Simulation summary

Crystal; Symmetry; Method; Remark; Energy relative to the composition-weighted average of MgNi6As4 and MgNi6P4 in their P-6m2 forms [meV per atom]
MgNi6As3P; P-6m2; r²SCAN-L; doubtful: it includes the strain energy of another functional's geometry; -6.733